First-principles data

Compound  Symmetry  System  Theory  Remark  Result  experiment
BaAu2InSn  I-4m2  -  PBEsol  without LO-TO splitting  top zone-centre optical mode 142 cm-1  -
BeCs4Sb2  R-3m  -  PET-OMat-S+D3(BJ) (machine-learned potential)  -  average volume per atom 49.1 A^3/atom  -
L12 Pt3Ni  Pm-3m  +6.75% shear strain between [110] and [001]  PBEsol  -  frequency of the lowest Γ-point optical mode (negative values denote imaginary frequencies) 111.1 cm-1  -
LaCuGa2  R-3m  on the lattice of LaAuGa2  r2SCAN  without LO-TO splitting  top zone-centre optical mode 162 cm-1  -
ScBiO3  Cc  +1.5% biaxial strain in the (001) plane  PBEsol  -  a 9.974 Å; length of lattice vector b 5.869 Å; unit-cell parameter c 9.948 Å; theoretical density 7.292 g/cm³; mean NN distance 2.106 Å; minimum first-shell distance around Bi 2.181 Å  -
AsCsK2O4  I-42m  under an applied pressure of 5 GPa  r²SCAN+D4  -  frequency of the lowest Γ-point optical mode (negative values denote imaginary frequencies) 53.00 cm-1; relative permittivity ε_r (electronic contribution, averaged over directions) 2.687; polarization-averaged long-wavelength refractive index 1.639; Δn (n_e − n_o) -0.002  -
AuZn3  Pm-3m  -  PBEsol  -  calculated band gap E_g 0.00 eV  AuZn3 (primitive cubic, Pm-3n): band gap 0 eV (a metal, no gap)
AlBNP  Pmc2_1  (100) in-plane biaxial strain of -1.5%  PET-OMat-S+D3(BJ) (machine-learned potential)  -  mean phonon thermal conductivity κ_ph at a temperature of 300 K 70.74 W/(m·K); Tr(κ_L)/3 at room temperature with zero isotopic mass variance 71.53 W/(m·K)  -
CaPbTi2O6  Pmm2  -  PBEsol  -  average volume per atom 12.7 A^3/atom  -
BaCdMgTe3  Cmcm  -  PBEsol  without LO-TO splitting  top zone-centre optical mode 272 cm-1  -
PbTe2  I4/mcm  applied [110]–[001] shear of +2.25%  r2SCAN  -  mean NN distance 2.974 Å; minimum first-shell distance around Pb 3.365 Å; maximum first-shell Pb–neighbour separation r_max 3.445 Å  -
AlIr3Si2  P4/mmm  -  HSE06  -  heat of formation -0.71 eV/atom  -
Al2Co  Fm-3m  -  r2SCAN  -  theoretical density 4.239 g/cm³; mean NN distance 2.431 Å; a 5.614 Å; average nearest-neighbor distance at the 8-coordinate Co site 2.431 Å  -
Ta2IrAl3  P63/mmc  -  PBEsol  -  electron-phonon resistivity at 300 K 48.9 μΩ-cm  -
As2AuK4Rb  R-3m  -  r2SCAN  -  heat of formation -0.56 eV/atom  -
Be3HgS4  Cmmm  -  r2SCAN  without LO-TO splitting  top zone-centre optical mode 451 cm-1  -
hexagonal CW  -  -  LDA  -  DOS within ~0.2 eV of E_F 0.149 states/eV per atom  -
Al3AsP2  P-4m2  under an applied pressure of 2 GPa  TASK  -  calculated band gap E_g 2.26 eV  -
AlCrH6  R-3  -  PBEsol  without LO-TO splitting  top zone-centre optical mode 1884 cm-1  -
AsMg3P7Sr2  Cm  -  PBEsol  -  average volume per atom 20.9 A^3/atom  -
AgCuLa4Mg6  Fmm2  -  HSE03  -  average volume per atom 27.0 A^3/atom  -
LiO4RbS  F-43m  -  MACE-MPA-0 (machine-learned potential)  without LO-TO splitting  top zone-centre optical mode 1080 cm-1  -
NaHTe  P21/m  -  PBEsol  -  heat of formation -0.37 eV/atom  -
ordered Ga0.4Al0.6Sb  I-4m2  -  PBEsol  -  frequency of the lowest Γ-point optical mode (negative values denote imaginary frequencies) 46.52 cm-1  -